Simulation summary

Calculations on the (100) surface of Cs2SnCl4Br2 (I4/mmm) (7.5 Å film) with HSEsol yield a computed band gap of 3.7 eV. With HSE06, we obtain for a (010) slab of Sn<sub>2</sub>Ni<sub>3</sub>Sb<sub>2</sub> (#8) (10.1 Å film) a computed band gap of 0.0 eV. Calculations on ordered In<sub>0.5</sub>Al<sub>0.5</sub>S (#5) with WC yield a computed band gap of 1.3 eV. Calculations on a (100) slab of AuSc<sub>3</sub>O<sub>6</sub> (#2) (6.4 Å film) with N12-SX yield a computed band gap of 4.1 eV. Calculations on a (110) slab of Bi<sub>4</sub>SnSc<sub>5</sub> (#87) (19.8 Å film) with BEEF-vdW yield a computed band gap of 0.0 eV. Calculations on Al<sub>2</sub>Zr<sub>5</sub>HfN<sub>2</sub> (#38) with MS-PBEl yield a computed band gap of 0.0 eV. Calculations on a (11-20) slab of Au<sub>3</sub>BaSi (#160) (6.8 Å film) with HSE06 yield a computed band gap of 0.0 eV. With HSE06, we obtain for a (10-10) slab of MoScO<sub>2</sub> (#166) (3.5 Å film) a computed band gap of 0.0 eV. Calculations on Ca<sub>2</sub>Cs<sub>2</sub>AsSb (#99) with HSE06 yield a computed band gap of 2.2 eV. With r²SCAN, we obtain for Y<sub>3</sub>C<sub>2</sub> (#166) a computed band gap of 0.0 eV. Calculations on a (100) slab of Sn<sub>2</sub>CaK<sub>2</sub>S<sub>4</sub> (#12) (6.5 Å film) with WC yield a computed band gap of 1.8 eV. With PBEsol, we obtain for the (001) surface of Sr2CrN3 (P-1) (12.1 Å film) a computed band gap of 1.0 eV. Calculations on a (010) slab of ZnHgSSe (#6) (14.1 Å film) with HSE06 yield a computed band gap of 1.8 eV. Calculations on Hf<sub>5</sub>Sc<sub>3</sub>N<sub>8</sub> (#166) with PBEsol yield a computed band gap of 0.0 eV. Calculations on a (110) film of CrAl (about 11 Å thick, with In for the outermost Al) with PBEsol (remark: doubtful) yield a computed band gap of 0.0 eV. With PBEsol+DMFT, we obtain for a (11-20) slab of CuPt<sub>2</sub>Co<sub>4</sub> (#166) (3.9 Å film) a computed band gap of 0.0 eV. With HSE06, we obtain for AgNa<sub>4</sub>I<sub>5</sub> (#166) a computed band gap of 3.7 eV. Calculations on Y6RuSb2 (P-62m) with HSE06 yield a computed band gap of 0.0 eV. With HSE06+D3, we obtain for In3GaTe2Se2 (Pm) a computed band gap of 1.0 eV. With r²SCAN, we obtain for the (10-10) surface of Sc2RuAl3 (P63/mmc) (13.7 Å film) a computed band gap of 0.0 eV. Calculations on the (11-20) surface of WTi2SiC4 (P3m1) (4.8 Å film) with HSE06 yield a computed band gap of 0.7 eV. With HSE06, we obtain for WCr<sub>3</sub>Ta<sub>4</sub>N<sub>4</sub> (#107) a computed band gap of 0.0 eV. Calculations on a (111) slab of Cu3Au-type Pt<sub>3</sub>Mg (6.8 Å film) with HSE06 yield a computed band gap of 0.0 eV. With HSE06, we obtain for a slab cut parallel to the (100) plane of Pt<sub>3</sub>Nb (about 9 Å thick) a computed band gap of 0.0 eV.